Calculations on Na3Li3MnI8 (R-3m) with r2SCAN+U+rVV10 yield a maximum spin moment within an atomic sphere of 4.65 Bohr magnetons.
Calculations on rhombohedral V2SnC (vanadium tin carbide) (R-3m) with r2SCAN yield a maximum spin moment within an atomic sphere of 0.79 Bohr magnetons.